Relaxed structures from a DFT study of the aqueous equilibrium [Fe(CH2N5)(H2O)5]⁺ + CH2N5⁻ ⇌ [Fe(CH2N5)2(H2O)4] + H2O; ligand, in any protonation state: 5-aminotetrazolate

They can include metastable forms and fragments. Learned potentials proposed many of the starting structures.

A dissolved species (2 C, 1 Fe, 10 H, 10 N and 3 O atoms, quintet), relaxed in B3LYP-D4 in a continuum of water:
26
pbc="F F F"
Fe -0.256 0.419 -0.554
N -2.125 -1.813 1.483
C -1.478 -2.33 0.368
N -0.635 -1.612 -0.394
N -0.236 -2.45 -1.375
N -0.83 -3.592 -1.221
N -1.619 -3.56 -0.128
H -2.775 -2.482 1.895
H -1.473 -1.487 2.2
N 3.187 1.228 0.077
C 2.233 1.581 0.986
N 2.459 2.241 2.13
N 1.24 2.431 2.676
N 0.322 1.925 1.921
N 0.911 1.371 0.829
H 2.917 0.525 -0.608
H 4.136 1.148 0.433
O 1.321 -0.207 -1.942
O -2.009 0.96 0.683
O -1.248 1.34 -2.146
H 1.068 -1.127 -2.174
H 1.463 0.264 -2.778
H -1.566 1.42 1.429
H -2.356 0.119 1.056
H -0.735 1.672 -2.901
H -1.916 2.015 -1.945

A dissolved species (2 C, 1 Fe, 12 H, 10 N and 4 O atoms, quintet), relaxed in B3LYP-D4 in a continuum of water:
29
pbc="F F F"
Fe 0.034 0.106 0.179
N 0.181 2.117 -2.72
C 1.057 1.114 -2.685
N 1.163 0.201 -1.706
N 2.152 -0.643 -2.062
N 2.661 -0.316 -3.189
N 1.992 0.785 -3.605
H 0.239 2.824 -3.445
H -0.386 2.246 -1.857
N -2.832 -1.449 1.694
C -1.775 -1.106 2.536
N -1.638 -1.459 3.816
N -0.457 -0.935 4.197
N 0.083 -0.294 3.202
N -0.717 -0.394 2.125
H -3.327 -0.628 1.339
H -3.5 -2.069 2.152
O -0.995 1.726 -0.28
O 1.407 -1.711 0.448
O 1.716 1.108 1.417
O -1.319 -1.47 -0.705
H 2.221 1.241 -4.488
H -1.211 2.306 0.464
H 1.986 -1.641 1.223
H 2.005 -1.705 -0.326
H 1.425 0.811 2.308
H 1.649 2.075 1.432
H -1.977 -1.679 0.001
H -1.839 -1.163 -1.464

A dissolved species (2 C, 1 Fe, 10 H, 10 N and 3 O atoms, quintet), relaxed in B3LYP-D4 in a continuum of water:
26
pbc="F F F"
Fe -0.896 0.296 1.024
N -1.783 0.281 -2.466
C -1.326 1.408 -1.923
N -0.947 1.59 -0.645
N -0.57 2.888 -0.53
N -0.696 3.502 -1.639
N -1.169 2.603 -2.532
H -1.945 0.226 -3.466
H -1.722 -0.574 -1.905
N 3.148 -3.296 0.646
C 2.473 -2.137 0.938
N 1.192 -1.902 0.632
N 0.948 -0.693 1.166
N 2.016 -0.224 1.754
N 3.003 -1.108 1.635
H 4.161 -3.213 0.632
H 2.778 -3.829 -0.137
O -1.351 -1.559 -0.311
O 0.195 1.956 2.095
O -2.439 0.083 2.126
H -2.521 0.714 2.855
H 1.1 1.594 2.186
H -2.057 -2.114 0.057
H -1.349 2.862 -3.503
H -0.506 -2.046 -0.147
H 0.261 2.691 1.459

A dissolved species (2 C, 1 Fe, 8 H, 10 N and 2 O atoms, quintet), relaxed in B3LYP-D4 in a continuum of water:
23
pbc="F F F"
Fe 0.382 0.743 0.753
N -0.996 2.883 -1.544
C -1.661 1.737 -1.377
N -1.339 0.76 -0.511
N -2.271 -0.21 -0.642
N -3.142 0.111 -1.521
N -2.784 1.326 -2.002
H -1.221 3.482 -2.332
H -0.059 2.919 -1.104
N 1.356 -2.182 2.256
C 1.428 -2.187 0.922
N 1.136 -1.152 0.116
N 1.359 -1.561 -1.153
N 1.773 -2.77 -1.176
N 1.823 -3.191 0.111
H 0.855 -1.376 2.67
H 1.436 -3.057 2.764
O 1.309 2.205 -0.113
O -0.065 0.211 2.561
H -3.329 1.792 -2.728
H 2.123 -4.136 0.35
H 1.859 2.77 0.449
H 0.03 0.882 3.252

A dissolved species (2 C, 1 Fe, 12 H, 10 N and 4 O atoms, quintet), relaxed in B3LYP-D4 in a continuum of water:
29
pbc="F F F"
Fe 0.682 -0.461 0.617
N -0.257 2.292 -1.402
C -0.675 2.318 -0.075
N -0.564 1.254 0.736
N -1.054 1.658 1.925
N -1.416 2.902 1.832
N -1.196 3.356 0.581
H -0.763 1.576 -1.936
H -0.36 3.198 -1.857
N -2.216 -0.257 -1.604
C -1.41 -1.37 -1.649
N -0.375 -1.598 -0.823
N 0.177 -2.756 -1.259
N -0.487 -3.185 -2.284
N -1.499 -2.343 -2.565
H -3.076 -0.348 -2.139
H -2.378 0.114 -0.67
O 2.068 -2.2 0.603
O 2.143 0.417 2.022
O 1.918 0.553 -0.916
O -0.438 -1.089 2.412
H 1.629 -2.767 -0.076
H 2.081 -2.725 1.419
H 1.793 1.128 2.583
H 2.922 0.799 1.585
H 2.155 -0.01 -1.669
H 1.34 1.267 -1.285
H 0.059 -1.479 3.148
H -0.806 -0.246 2.749

A dissolved species with 12 outer waters (2 C, 1 Fe, 34 H, 10 N and 15 O atoms, quintet), relaxed in B3LYP-D4 in a continuum of water:
62
pbc="F F F"
Fe -0.744 -0.438 -0.478
N -3.006 -1.999 1.825
C -2.559 -2.731 0.738
N -1.562 -2.333 -0.084
N -1.459 -3.31 -1.002
N -2.354 -4.215 -0.764
N -3.067 -3.895 0.325
H -3.821 -2.429 2.261
H -2.274 -1.826 2.535
N 2.745 0.46 -0.509
C 2.022 0.64 0.641
N 2.466 1.279 1.731
N 1.425 1.298 2.575
N 0.401 0.718 2.04
N 0.735 0.286 0.805
H 2.382 -0.278 -1.117
H 3.754 0.434 -0.378
O 0.709 -0.981 -2.025
O -2.231 0.493 0.937
O -1.617 0.744 -1.93
H 0.657 -1.855 -2.492
H 0.748 -0.287 -2.722
H -1.675 0.795 1.681
H -2.777 -0.246 1.309
H -0.982 1.02 -2.638
H -1.999 1.584 -1.548
O -0.783 0.022 6.09
H -0.124 0.716 5.837
H -1.602 0.507 6.271
O -0.828 -1.352 3.664
H -0.893 -0.931 4.553
H -0.456 -0.639 3.106
O -2.515 2.87 -0.573
H -1.615 3.226 -0.363
H -2.678 2.215 0.133
O 1.893 2.82 -1.86
H 2.264 2.005 -1.444
H 2.602 3.496 -1.726
O -1.112 -4.693 -4.88
H -1.669 -5.159 -4.206
H -1.715 -4.077 -5.321
O 0.031 3.746 -0.06
H 0.689 3.377 -0.702
H 0.34 3.455 0.811
O 3.85 4.558 -1.067
H 4.682 4.546 -1.565
H 4.06 4.116 -0.206
O -2.492 -6.016 -2.89
H -3.42 -6.21 -3.09
H -2.516 -5.433 -2.085
O 4.376 3.287 1.32
H 3.723 2.577 1.555
H 4.373 3.895 2.075
O 1.147 1.824 5.307
H 0.892 2.753 5.421
H 1.285 1.711 4.331
O 0.504 -3.506 -2.928
H -0.195 -3.532 -2.224
H 0.027 -3.83 -3.726
O 0.454 1.293 -3.585
H 0.493 1.455 -4.539
H 1.014 1.981 -3.15

A dissolved species with 12 outer waters (2 C, 1 Fe, 36 H, 10 N and 16 O atoms, quintet), relaxed in B3LYP-D4 in a continuum of water:
65
pbc="F F F"
Fe -0.248 -0.427 -0.193
N -0.21 1.427 -3.388
C 0.719 0.477 -3.182
N 0.776 -0.386 -2.158
N 1.837 -1.189 -2.395
N 2.426 -0.865 -3.486
N 1.744 0.171 -4.005
H 0.068 2.228 -3.956
H -0.814 1.619 -2.586
N -2.975 -1.904 1.657
C -1.926 -1.376 2.379
N -1.721 -1.531 3.695
N -0.567 -0.9 3.951
N -0.092 -0.379 2.863
N -0.917 -0.67 1.84
H -3.489 -1.215 1.089
H -3.629 -2.447 2.232
O -1.458 1.105 -0.774
O 1.211 -2.029 0.187
O 1.291 1.012 0.696
O -1.579 -2.115 -0.881
H 2.048 0.658 -4.885
H -2.127 1.298 -0.101
H 1.801 -1.885 0.974
H 1.79 -2.065 -0.599
H 1.196 0.902 1.659
H 0.963 1.92 0.479
H -2.131 -2.346 -0.103
H -2.201 -1.698 -1.517
O -3.139 -0.302 -2.262
H -3.255 0.002 -3.173
H -2.489 0.325 -1.825
O 2.616 -1.553 2.448
H 1.903 -0.981 2.789
H 3.376 -0.953 2.251
O -4.723 -0.134 -0.004
H -4.309 -0.21 -0.894
H -5.574 -0.589 -0.082
O 4.808 -0.029 1.725
H 4.515 0.372 0.874
H 5.02 0.724 2.297
O 1.622 3.661 -4.472
H 1.721 4.607 -4.653
H 2.002 3.516 -3.566
O 0.144 3.179 -0.42
H -0.285 3.898 0.066
H -0.559 2.48 -0.596
O 3.655 0.94 -0.635
H 3.673 0.165 -1.216
H 2.792 0.881 -0.155
O -3.357 -2.796 5.498
H -2.864 -3.528 5.898
H -2.704 -2.34 4.891
O 2.485 3.246 -1.927
H 1.654 3.254 -1.403
H 2.965 2.45 -1.617
O 2.406 1.715 -6.172
H 3.353 1.761 -6.374
H 2.207 2.53 -5.643
O -4.949 -3.516 3.362
H -4.84 -4.461 3.182
H -4.418 -3.351 4.179
O 0.761 -0.773 6.412
H 0.298 -0.815 5.535
H 1.704 -0.763 6.189

A dissolved species with 12 outer waters (2 C, 1 Fe, 36 H, 10 N and 16 O atoms, quintet), relaxed in B3LYP-D4 in a continuum of water:
65
pbc="F F F"
Fe 0.161 -0.044 0.204
N -0.791 2.368 -2.269
C -1.1 2.69 -0.955
N -0.921 1.834 0.068
N -1.298 2.516 1.157
N -1.659 3.714 0.813
N -1.555 3.868 -0.515
H -1.346 1.561 -2.586
H -0.922 3.157 -2.9
N -2.618 -0.083 -2.189
C -1.717 -1.115 -2.186
N -0.842 -1.358 -1.194
N -0.134 -2.43 -1.608
N -0.541 -2.791 -2.783
N -1.536 -1.99 -3.187
H -3.337 -0.17 -2.904
H -3.007 0.125 -1.261
O 1.731 -1.615 0.248
O 1.442 0.695 1.906
O 1.377 0.855 -1.367
O -1.141 -0.741 1.793
H 1.406 -2.318 -0.348
H 1.855 -1.992 1.147
H 0.908 1.165 2.589
H 2.149 1.291 1.575
H 1.864 0.26 -2.004
H 0.802 1.45 -1.91
H -0.949 -1.679 2.09
H -1.047 -0.183 2.591
O -1.163 3.627 5.201
H -0.4 4.108 5.558
H -1.508 4.202 4.473
O -0.58 1.464 3.548
H -0.706 2.134 4.258
H -0.949 1.911 2.737
O 3.327 1.862 0.289
H 2.651 1.691 -0.409
H 3.603 2.784 0.176
O 2.924 -0.629 -2.958
H 2.629 -1.506 -3.295
H 3.552 -0.807 -2.225
O 2.019 -1.804 2.961
H 2.893 -1.922 3.361
H 1.931 -0.843 2.76
O -3.612 0.036 0.652
H -2.782 -0.275 1.074
H -3.687 0.961 0.929
O -0.417 -3.158 2.62
H 0.484 -2.85 2.849
H -0.301 -3.719 1.815
O -0.196 -4.637 0.296
H 0.613 -5.168 0.24
H -0.093 -3.949 -0.396
O -2.143 5.179 3.131
H -2.028 4.727 2.252
H -3.098 5.313 3.223
O 1.99 -3.011 -4.091
H 1.083 -3.12 -3.725
H 2.463 -3.816 -3.828
O 4.293 -0.761 -0.483
H 4.231 0.184 -0.243
H 3.432 -1.121 -0.175
O -2.894 -2.257 -5.601
H -2.392 -2.152 -4.749
H -2.407 -1.718 -6.241
